Computed values

formula	symmetry	system	functional	remark	core-level Te 3d binding-energy shift (relative to Te on Si's site at charge +2) [eV]	initial-state part of the Te 3d shift (relative to Te on Si's site at charge +2) [eV]	final-state (screening) part of the Te 3d shift (relative to Te on Si's site at charge +2) [eV]
diamond cubic elemental silicon	Fd3̄m	Te–vacancy pair, charge -2, atom: Te with 6 Si at 2.86 Å, part of the defect	r2SCAN ΔSCF	such values missed their lab check, which had only other elements; one k-point can split like atoms by about 0.3 eV	-2.04	-1.89	-0.15